PET-OMAD-S+D3(BJ) (machine-learned potential) predicts that Cd2HgSTe2 (space group I-4m2, no. 119) has a formation energy of -0.30 eV/atom.
PET-OMat-S (machine-learned potential) gives In3Ga3Sb5As (space group P3m1) (remark: without LO-TO splitting) a highest zone-center phonon of 207 cm-1.
r2SCAN predicts that Ni3CuAl2 (space group P4/mmm, no. 123) has a volume of 11.4 Å³/atom.
AM05 predicts that ordered Mg0.5Cd0.5 (space group P4/mmm, no. 123) (on the lattice of PdCd) (remark: doubtful) has a mean Fermi velocity of 12.30 10⁵ m/s.
BLYP predicts that Ti2TaZrN4 (space group I4/mmm) has a density of states within about 0.2 eV of the Fermi level of 0.475 states/eV per atom.
PET-OMat-S (machine-learned potential) gives Ti2Au3Ag (space group P4mm, no. 99) a shear modulus (Hill average) of 34.16 GPa, a Young's modulus (Hill average) of 94.70 GPa, an elastic constant C11 of 152.3 GPa, an elastic constant C12 of 148.5 GPa, an elastic constant C13 of 101.3 GPa and an elastic constant C33 of 247.9 GPa.
r2SCAN predicts that BaSrMg (space group F-43m) has a density of states within about 0.2 eV of the Fermi level of 1.657 states/eV per atom, a mean Fermi velocity of 2.488 10⁵ m/s, a Drude plasma energy (mean over directions) of 2.323 eV and a resistivity times mean free path, ρλ (mean over directions) of 24.71 10⁻¹⁶ Ω m².
GW (G0W0@r2SCAN) predicts that Cu2InAlS4 (space group I-42m, no. 121) has a calculated band gap of 1.27 eV.
PBEsol predicts that RbAuO2 (space group C2/m, no. 12) (on the lattice of KAuO2) has an onset of strong absorption (10 per μm) of 3.452 eV, a reflectance at 589 nm of 17.22 %, a refractive index at 589 nm of 2.418, an extinction coefficient at 589 nm of 0.031, a refractive index at 193 nm of 1.812 and an extinction coefficient at 193 nm of 0.973.
r2SCAN+D3(BJ) gives Zr3Se2Te4 (space group P-3m1) (remark: without LO-TO splitting) a highest zone-center phonon of 241 cm-1.
PBEsol gives Cd8S7O (space group P3m1, no. 156) a volume of 23.6 Å³/atom.
PET-OMat-S+D3(BJ) (machine-learned potential) predicts that CsBrF6 (cesium hexafluorobromate) (space group R-3m, no. 166) (+0.75% biaxial strain in the (11-20) plane) has an energy relative to the unstrained cell of 0.132 meV/atom and a mean in-plane stress, positive in tension of 0.155 GPa.
HSE06 predicts that Cd2ScIn3O8 (space group R-3m, no. 166) (remark: doubtful: it includes the strain energy of another functional's geometry) has an energy of mixing from CdIn2O4 and CdSc2O4 in the Fd-3m structure of 15.69 meV/atom.
MACE-MPA-0 (machine-learned potential) gives AgGeSb (space group P63mc, no. 186) a bulk modulus of 44 GPa.
HSE06 gives CaMnCr4Se8 (space group F-43m, no. 216) (+0.5% uniaxial strain along [111]) (remark: without LO-TO splitting) a highest zone-center phonon of 290 cm-1.
HSE06 gives GeCd2Zn3O6 (space group R3, no. 146) a volume of 13.7 Å³/atom.
PBEsol gives NaRhS2 (space group P-3m1) (-1% uniaxial strain along [11-20]) (remark: without LO-TO splitting) a highest zone-center phonon of 332 cm-1.
r2SCAN predicts that Pt2ZnB (space group Imma, no. 74) has a formation energy of -0.18 eV/atom.
PBEsol predicts that SrPdSb (space group P-6m2, no. 187) (remark: without LO-TO splitting) has a highest zone-center phonon of 197 cm-1.
PBEsol gives Zn4S3Se (space group I4/mmm) a density of states within about 0.2 eV of the Fermi level of 0.277 states/eV per atom.
PET-MAD-S 1.6 (machine-learned potential) gives Nb6MoW5 (space group Imm2, no. 44) a volume of 16.9 Å³/atom.
PBEsol predicts that WPdCu (space group Cmcm, no. 63) has an elastic Debye temperature of 329.9 K.
AM05 gives Pt4Pd6LiNi (space group I4/mmm, no. 139) (remark: doubtful: it includes the strain energy of another functional's geometry) a formation energy of -0.06 eV/atom.
BLYP gives LaZn2Ga3 (space group P6/mmm, no. 191) a density of states within about 0.2 eV of the Fermi level of 0.464 states/eV per atom.
r2SCAN+rVV10+SOC predicts that SrCaF4 (space group I41/amd) has a volume of 14.6 Å³/atom.
PBEsol predicts that InHBr (space group C2/m, no. 12) has a lattice constant b of 4.372 Å, a lattice constant c of 4.634 Å, a density of 3.766 g/cm³, a mean distance to the nearest neighbour of 2.235 Å and a β of the conventional cell of 105.2 °.
MACE-MPA-0+D3(BJ) (machine-learned potential) gives Ca2C4N4Se3S (space group P1, no. 1) a bulk modulus of 29 GPa.
PBEsol predicts that V2Mn3Al (space group Cmmm, no. 65) (+1.6% uniaxial strain along [100]) (remark: doubtful; without LO-TO splitting) has a highest zone-center phonon of 414 cm-1.
MACE-MPA-0 (machine-learned potential) gives BeAg2SnTe2Se2 (space group C2, no. 5) a transverse speed of sound in a polycrystal of 1.588 km/s and an elastic Debye temperature of 175.4 K.
LDA (VWN) gives LuNi4Ga (space group F-43m) a density of states within about 0.2 eV of the Fermi level of 0.735 states/eV per atom.
PBEsol gives MnRh2Al3 (space group P4/mmm) a bulk modulus of 186 GPa.
SOGGA predicts that ordered Ba0.5Ca0.5F (space group R-3m, no. 166) has a formation energy of -2.87 eV/atom.